Computed values

[r2SCAN+rVV10] bare (111)-oriented iridium surface, surface Ir atom (bonded to 9 Ir, and to Cl of the adsorbate; level with the adsorbate-free surface's top heavy atom; one of 4 alike) beside reacted BCl3 (split into BCl2 (on Ir) and Cl (on Ir)), surface coverage 0.98 nm⁻² (remark: other products may be lower): shortest Ir-Ir bond distance = 2.63 Å, longest Ir–Ir bond length = 2.80 Å, d(Ir–Cl_ads) = 2.50 Å
[RPBE ΔSCF on r2SCAN+rVV10 geometries] bare (0001)-oriented ruthenium surface, surface Ru atom (bonded to 9 Ru, and to Mo of the adsorbate; level with the adsorbate-free surface's top heavy atom; one of 2 alike) beside intact adsorbed Mo(C6H6)2, surface coverage 0.99 nm⁻² (remark: its lab check passed, but had no case like this; partly dissociated, with a bond stretched by over 18%; at best metastable, as a reacted form is lower): Ru 3d5/2 core-electron binding energy (CEBE) from EF on a scale anchored to one measured line = 279.69 eV, Ru 3d5/2 binding energy shift relative to the substrate peak = -0.31 eV
[r²SCAN] amorphous-phase InGaZnO4, Ga atom (bonded to 5 O; to 6 O without the defect; 2.26 Å from the defect) at an O vacancy holding two H (charge +2; as one H on metal and a hydroxyl; the missing O was bonded to 2 In, 1 Ga and 1 Zn; nearest metals In at 2.0 Å, Zn at 2.1 Å, Ga at 2.3 Å, In at 2.8 Å and Zn at 3.2 Å) (remark: such values missed their lab check; a learned potential made the glass): ⁷¹Ga QCC (C_Q) = 19.0 MHz, electric field gradient asymmetry parameter = 0.13
[GGA-PBEsol] interfacial boron interstitial in coincidence-matched Al3Sc(111)/TiN(111) with the TiN slab terminated by N, one impurity atom per 0.87 nm², near-coincidence match of 1:4 surface cells, in-plane rotation 0°, misfit accommodated by straining TiN -3.4% and -3.4% (remark: the same calculation in r2SCAN missed its lab check; an idealized interface, with no sites tried inside the TiN; the conductor would break within itself first): change in ideal work of separation per segregant atom, Rice-Wang thermodynamic model, segregant on the Al3Sc fracture surface (negative if embrittling) = -0.95 eV
[r²SCAN] nickel at the coincidence interface joining Ru(0001) to β-Si3N4(0001), substituting on the most open Ru site, one solute atom per 1.58 nm², matched at 25:3 surface cells, rotated by 30°, Si3N4 strained by 2.6% and 2.6% (remark: not checked against measurements; an idealized interface, with no sites tried inside the Si3N4): solute binding energy relative to a substitutional site in bulk Ru, negative if bound = -0.57 eV
[HSE] N on O's site in amorphous In-Ga-Zn oxide (In:Ga:Zn = 2:1:3), mean over sites (remark: a learned potential made the glass; not checked against measurements, and a related check on crystals missed; a single hole may be bound too weakly): (+1/0) thermodynamic transition level below the conduction band edge = 0.54 eV, (0/−1) thermodynamic transition level below the conduction band edge = 0.60 eV, (+1/0) thermodynamic transition level above the valence band edge = 1.65 eV, (0/−1) thermodynamic transition level above the valence band edge = 1.58 eV
[r2SCAN-D4//ωB97X-D3(BJ)] gas-phase ion-pair formation e⁻ + tBu-dad → (CH3)3CNCHCNC(CH3)3⁺ + H⁻ + e⁻, parent molecule: 1,4-di-tert-butyl-1,4-diazabutadiene (remark: not checked against measurements): thermochemical threshold at 0 K = 8.85 eV
[r2SCAN on HSE06 geometries] silicon-I, C substitutional complexed with a C interstitial defect, charge -1, spin 1/2, about C2v symmetry, nucleus: Si with 1 C at 1.89 Å and 3 Si at 2.35 to 2.42 Å, 1.89 Å from the atom with the most spin, mean of 2 alike (remark: the isotropic part lacks core polarization): ²⁹Si isotropic hyperfine coupling constant = 33.7 MHz, ²⁹Si dipolar hyperfine coupling T (A∥ = a_iso + 2T) = -0.88 MHz
[rev-vdW-DF2] decomposition of adsorbed MoOCl4 to adsorbed MoOCl3 and adsorbed Cl on silicon-terminated tetragonal MoSi2(112) with 16.9 extra silicon atoms preadsorbed per square nanometer, simulation cell of 1.24 nm² in the surface plane (remark: this method missed its lab check on clean surfaces' barriers; the layer has a lower arrangement that the search missed; the saddle has no imaginary mode on a rigid slab; the surface itself rearranges; counts from the reactant's rearranged layer; the saddle is mainly another motion than the bond's breaking): transition-state energy relative to the gas-phase reactant = -2.39 eV, coverage-induced shift of the transition-state energy from its clean-surface value, both relative to the gas phase = 0.33 eV
[HSE06 + Boltzmann transport with a constant mean free path] NiPdAs in P-62m, r2SCAN structure (remark: not checked against measurements): orbital magnetoresistance with the field perpendicular to the current (three-axis average, field × mean free path = 100 T nm) = 1.4 %, orbital magnetoresistance with the field perpendicular to the current (three-axis average, field × mean free path = 1000 T nm) = 38 %, longitudinal orbital magnetoresistance Δρ/ρ at Bℓ = 100 T nm, averaged over three axes = 0.66 %, longitudinal orbital magnetoresistance Δρ/ρ at Bℓ = 1000 T nm, averaged over three axes = 16 %
[ωB97M-V//r2SCAN+rVV10] a-Si3N4 with 4.3 NH2/nm² and 4.3 NH/nm², reaction N-H* + Hf(NMe2)4 → N-Hf(NMe2)3* + HNMe2 (Hf(NMe2)4 = tetrakis(dimethylamido)hafnium) at a full inhibitor layer of HCOOH (bound by HCOOH + NH2* → CHO2* + NH3; 4.3 per nm²), less one molecule per cell,, lateral cell area: 1.16 nm² (remark: not checked against measurements; its edge-sharing tetrahedra may be unusually reactive; one patch of a glass that a learned potential made; the slab has a lower form): ΔEr for forming the adsorbed products from the non-interacting reactants = -1.25 eV
[ωB97X-D3(BJ)] gaseous WFCl5, name: pentachlorofluorotungsten: distance between W and F = 1.850 Å, min. W-Cl distance (centre to ligand) = 2.260 Å, maximum centre-to-ligand W–Cl distance = 2.274 Å, smallest ∠(Cl–W–Cl) = 90 deg, widest Cl–W–Cl angle = 177 deg, smallest Cl–W–F valence angle = 89 deg
[r²SCAN] Ir self-diffusion along the coincidence interface of Ir(111) with Al-terminated α-Al2O3(0001), 3:1 surface unit cells, twist angle 30°, in-plane strain in Al2O3 of -1.1% and -1.1% (remark: this method missed its lab check; an idealized interface; the cell's two interfaces act on each other across the thin layer): E_f(V_Ir) = 0.89 eV, energy of formation of an Ir self-interstitial = 3.01 eV
[r2SCAN with semicore states] amorphous oxide with a metal composition of In:Ga:Zn = 2:2:1, Ga atom (bonded to 4 O at 1.81 to 1.87 Å) (the lower in coupling of 2 such), defect-free, melt-quenched sample 8 (remark: such values missed their lab check; a learned potential made the glass): ⁷¹Ga QCC (C_Q) = -18.8 MHz
[rev-vdW-DF2] acac overlayer on the mixed Co/Si termination of CoSi(100), 1.56 nm² cell, acac: acetylacetonate (remark: not checked against measurements): average formation energy ΔE_form per adsorbed species at 5.1 adsorbates/nm², with gaseous CH4, H2O and H2 as references = 5.14 eV
[HSE06 + Boltzmann transport with a constant mean free path] CoTe2 in P-3m1, r2SCAN structure (remark: the same calculation in r2SCAN missed its lab check; without dispersion, so weakly bound layers or chains may lie too far apart; so anisotropic that a polycrystal's value can lie far from the mean): ordinary RH at 295 K (H ∥ a, low-field limit, negative if electron-like) = 2.93 ×10⁻¹⁰ m³/C, 295 K low-field ordinary Hall coefficient (B along c, electrons negative, holes positive) = 4.33 ×10⁻¹⁰ m³/C, ordinary Hall coefficient R0 in the weak-field limit at 295 K, averaged over directions (negative for electron-like carriers) = 3.40 ×10⁻¹⁰ m³/C
[HSE] α-quartz silica, substitutional Fe impurity at the Si site (remark: less sure for a partly filled d or f shell; the host's gap may be too narrow; this method missed its lab check): (+1/0) thermodynamic transition level above the valence band edge = 0.49 eV, (+1/0) thermodynamic transition level below the conduction band edge = 7.33 eV, (0/−1) thermodynamic transition level above the valence band edge = 2.29 eV, (0/−1) thermodynamic transition level below the conduction band edge = 5.52 eV, (−1/−2) thermodynamic transition level above the valence band edge = 7.02 eV, (−1/−2) thermodynamic transition level below the conduction band edge = 0.80 eV
[r2SCAN+rVV10] hydrogenated amorphous silicon carbonitride (SiCN:H) with 39% H (modelled as Si36N22C28H54), reaction Si-N + CH3OH → Si-OCH3 + H-N of one molecule with one Si-N bond, at one 1.75 Å bond picked for a low transition state, with the attacked Si bonded to 1 H and 3 N, and the leaving N to 3 Si at angles of 113° and 122° to the bond (remark: not checked against measurements; the glass is a bond-switching model): energy of the unreacted molecule adjacent to the bond vs. the isolated molecule and guest-free glass = -0.59 eV
[optB88-vdW//rev-vdW-DF2] AlClF adsorbed on Al-terminated RuAl(100) (remark: the same calculation in rev-vdW-DF2 missed its lab check): formation energy ΔEf with respect to solid aluminum and gaseous HCl, HF and H2 = -3.78 eV
[ωB97X-D3(BJ)] gaseous W(CO)5(N2), name: pentacarbonyl(dinitrogen)tungsten: min. W-C distance (centre to ligand) = 2.008 Å, maximum centre-to-ligand W–C distance = 2.064 Å, center-to-ligand W-N separation = 2.165 Å, smallest ∠(C–W–C) = 89 deg, widest C–W–C angle = 179 deg, smallest C–W–N valence angle = 91 deg
[optB88-vdW//r2SCAN+rVV10] clean (100)-oriented TiN surface, reaction [C8H10N]* + Ru(EtCp)2 → EtCp* + [C8H10N]Ru(EtCp)* (Ru(EtCp)2 = bis(ethylcyclopentadienyl)ruthenium) at a full inhibitor layer of N,N-dimethylaniline (bound by PhNMe2 → C8H10N* + ½ H2; 2.2 per nm²), lateral cell area: 1.78 nm² (remark: not checked against measurements; from a constrained structure, not a true saddle; its electronic state is in doubt): ΔE‡ (from the adsorbed state) = 6.98 eV
[r2SCAN+rVV10] cation-codoped polar orthorhombic ZrO2 containing In (3.12% of cation sites) and Nb (3.12% of cation sites), zero pressure, one Zr30InNbO64 SQS (remark: not checked against measurements): arithmetic mean of the Voigt and Reuss bulk moduli = 206 GPa, shear modulus G (VRH) = 107 GPa
[RPBE//rev-vdW-DF2] Ta(NH2)(HF)F3 adsorbate on an ε-TaN(10-11) slab with N termination (remark: the same calculation in rev-vdW-DF2 missed its lab check): formation energy ΔEf with respect to solid tantalum and gaseous HF, NH3 and H2 = -5.96 eV
[harmonic transition-state theory on r2SCAN+rVV10//rev-vdW-DF2] reaction cyclo[CH(SiH)CHCHCHCH]* → cyclo[CH(Si)CHCHCHCH]* + H* on Si-terminated ZrSi2(021) (axes c < a < b) (remark: the same calculation in rev-vdW-DF2 missed its lab check on barriers; the barrier may be too low, as DFT didn't follow the whole path): log10 of the forward rate constant in s⁻¹ at 200 °C = 10.1, log10 of the forward rate constant in s⁻¹ at 300 °C = 11.0, log10 of the forward rate constant in s⁻¹ at 400 °C = 11.6, base-10 logarithm of the per-site reverse rate constant in s⁻¹ at 300 °C and unit coverages = 5.1
[scalar-relativistic r2SCAN] neutral Ni atom interacting with a neutral Cd atom in vacuum, screened-to-unscreened ratio of the internuclear potential, for the lowest state found (remark: not checked against measurements): ratio of the interatomic potential to the unscreened nuclear Coulomb repulsion at 0.7 Å = 0.0220, ratio of the interatomic potential to the unscreened nuclear Coulomb repulsion at 0.8 Å = 0.0152, ratio of the interatomic potential to the unscreened nuclear Coulomb repulsion at 0.9 Å = 0.0107, ratio of the interatomic potential to the unscreened nuclear Coulomb repulsion at 1 Å = 0.00761, ratio of the interatomic potential to the unscreened nuclear Coulomb repulsion at 1.1 Å = 0.00537, ratio of the interatomic potential to the unscreened nuclear Coulomb repulsion at 1.2 Å = 0.00374
[optB88-vdW//r2SCAN+rVV10] OH-terminated amorphous HfO2 (6.7 OH nm⁻²), reaction O-H* + HfCp(NMe2)3 → O-Hf(C5H5)(NMe2)2* + HNMe2 (HfCp(NMe2)3 = (cyclopentadienyl)tris(dimethylamido)hafnium) at a full inhibitor layer of ethanol (bound by EtOH + OH* → C2H5O* + H2O; 5.9 per nm²), less one molecule per cell,, lateral cell area: 1.19 nm² (remark: not checked against measurements; one patch of a glass that a learned potential made): TS energy relative to separated reactants = 1.08 eV, ΔE‡ (from the adsorbed state) = 2.28 eV, increase in TS energy caused by the inhibitor, relative to the uninhibited surface, each at its best site = 2.82 eV, ΔEr for forming the adsorbed products from the non-interacting reactants = 1.10 eV, reaction energy to the fully separated products, referenced to the separated reactants = 0.06 eV
[GGA-PBEsol] Al5Mo in R-3c, interstitial Al (remark: the same calculation in r2SCAN missed its lab check on diffusion in compounds): migration barrier perpendicular to the c axis = 0.25 eV, activation energy for diffusion in the basal plane (formation + migration), stoichiometric crystal at 300 °C = 4.74 eV
[B2GP-PLYP-D3(BJ)//ωB97X-D3(BJ)] gas-phase reaction e + Sc(NH2)2 → NH2⁺ + Sc(NH2) + 2e (remark: not checked against measurements; spin-contaminated): thermochemical threshold at 0 K = 15.03 eV
[r2SCAN+rVV10//rev-vdW-DF2] reaction iPr-dad* → CH3CH(CH3)NCHCNCH(CH3)CH3* + H* on Si-terminated CoSi2(111), iPr-dad: 1,4-diisopropyl-1,4-diazabutadiene (remark: not checked against measurements): energy of reaction with all species adsorbed separately = -0.17 eV
[rev-vdW-DF2] CHCCHCCH adsorbed on Mo(321): closest C(ads)–Mo(surf) contact = 2.15 Å, maximum C–H bond distance in the adsorbate = 1.11 Å, max. C-C bond length (adsorbate) = 1.47 Å
[rev-vdW-DF2] tetragonal WSi2(112) slab, Si-terminated, with adsorbed atomic Br: closest Br(ads)–Si(surf) contact = 2.28 Å
[PBE0-D3(BJ)] gas-phase reaction Zr(SiMe3)4 → Zr(SiMe3)3 + SiMe3: length of the Zr-Si bond to the dissociating ligand before dissociation = 2.752 Å, total WMBO to the leaving ligand = 0.87, inverse compliance constant of the breaking bond = 103 N/m, atoms-in-molecules (AIM) charge on the leaving ligand in the reactant = -0.40 e, electronic dissociation energy to frozen fragments = 241 kJ mol⁻¹